a-SiO$_{2}$ (4.1 OH/nm²), reaction O-H* + MoCl5 → O-MoCl4* + HCl at a full inhibitor layer of (dimethylamino)dimethyl(octyl)silane (bound by SiMe2(nOct)(NMe2) + H* → SiC10H23* + C2H7N; 2.8 per nm²), A = 1.45 nm², P = 10 Pa by transition-state theory on optB88-vdW//r2SCAN+rVV10 (remark: not checked against measurements; a higher saddle may lie on the way; an unconfirmed saddle; one patch of a glass that a learned potential made; the slab has a lower form; with estimated vibrations) -> base-10 logarithm of the unimolecular rate constant from the adsorbed state in s⁻¹ at 400 °C -14.2
amorphous HfO2 with 6.7 OH per nm², reaction C2H5S2* → C2H4S + S* + H* at a full inhibitor layer of 1,2-ethanedithiol (bound by ethanedithiol + OH* → C2H5S2* + H2O; 3.3 per nm²), 1.19 nm² cell by ωB97M-V//r2SCAN+rVV10 (remark: r2SCAN+rVV10 missed its lab check on layers' densities and losses; one patch of a glass that a learned potential made) -> ΔE‡ 2.67 eV, ΔE$_{rxn}$ (adsorbed products) 1.20 eV, overall reaction energy to the desorbed, non-interacting products 1.96 eV, product desorption energy 0.76 eV
bare TiN(100) slab, reaction Mo(CO)6 → Mo(CO)5* + CO* at a full inhibitor layer of 1,2,4-triazole (bound by triazole → C2H2N3* + ½ H2; 5.6 per nm²), A = 1.78 nm², P = 10 Pa by transition-state theory on r2SCAN+rVV10 (remark: not checked against measurements; from a constrained structure, not a true saddle; its electronic state is in doubt; the final products' energy is unknown; with estimated vibrations) -> log10 of the site-normalised net rate (s⁻¹) at 150 °C, parallel reactions not considered -47.0, log10 of the site-normalised net rate (s⁻¹) at 250 °C, parallel reactions not considered -38.4, log10 of the site-normalised net rate (s⁻¹) at 350 °C, parallel reactions not considered -32.5
pristine W(110), bis(acetylacetonato)dioxomolybdenum adsorbed on a full inhibitor layer of acetic acid (bound by AcOH → C2H3O2* + ½ H2; 7.4 per nm²), slab cell with a surface area of 1.48 nm² by r2SCAN+rVV10 (remark: not checked against measurements) -> molecular adsorption energy, E(surface + molecule) − E(surface) − E(molecule) -0.82 eV
Ru(0001) surface covered by a quarter monolayer of oxygen on hcp sites in a (2×2) pattern, reaction Hf(NMe2)4 → C8H23HfN4* + H* (by C-H scission, on the surface's metal atoms; Hf(NMe2)4 = tetrakis(dimethylamido)hafnium) at a full inhibitor layer of (dimethylamino)trimethylsilane (bound by SiMe3(NMe2) → SiC3H9* + C2H6N*; 1.1 per nm²), less one molecule per cell,, slab cell with a surface area of 1.76 nm² by r2SCAN+rVV10 -> Bader charge of the reacting Ru atom at the transition state 0.21 e, Bader charge of the reacting C atom at the transition state 0.31 e, Bader charge of the reacting H atom at the transition state -0.05 e